Within ωB97M-V/SMD//B3LYP-D4, HF attack on SiF₃-CH(SiH₃)₂ (a cluster representing SiC or SiCO) in water leading to Si–C cleavage (1 M etchant, 3 more waters treated explicitly, associative channel, distinct from the lowest-lying path found) (remark: this method missed its lab check) is found to have an activation free energy at 25 °C (largest rise from the reactants or any earlier minimum) of 149.3 kJ mol⁻¹.

thermal ALD of Ru on Ru(0001) from Ru(Me-amd)2(CO)2, then Zn(C2H5)2 (doses: 10 Pa for 2 s then 100 Pa for 10 s, with 5 s purges, Me-amd: N,N'-dimethylacetamidinate) was studied in a mean-field microkinetic model on rev-vdW-DF2 (worse than guessing on published processes) (remark: this model missed its lab check; the model has no sink for the precursor's carbon, so any that stays limits growth; no growth of Ru, with solid C favoured; that may be false, as this functional puts deposition too far uphill), where its net number of Ru atoms deposited per unit area per cycle at 100 °C equals 0.00 atoms/nm², its net number of Ru atoms deposited per unit area per cycle at 200 °C equals 0.00 atoms/nm², its net number of Ru atoms deposited per unit area per cycle at 300 °C equals 0.00 atoms/nm² and its net number of Ru atoms deposited per unit area per cycle at 400 °C equals 0.00 atoms/nm².

fcc Cu Σ3(111)[11̄0] symmetrical tilt grain boundary with W solute (one solute per 0.66 nm² of boundary area) was studied in DFT (PBEsol) (remark: the same calculation in r2SCAN missed its lab check), where its lowest segregation energy, referenced to a substitutional site in bulk Cu (negative values favour segregation) equals -0.03 eV.

The band of the symmetric Ge-H stretch of GeH3 bonded to Ge (one mode per cell) at the reacting site before the step GeH3* → GeH* + H2(g) (at two bonded surface atoms (Ge-GeH3 and Ge-H)) on otherwise H-terminated Si(110) (1.3 nm² per periodic cell) was studied in rev-vdW-DF2 (remark: not checked against measurements), where its I_IR per cell (E ⊥ surface) equals 44 km/mol.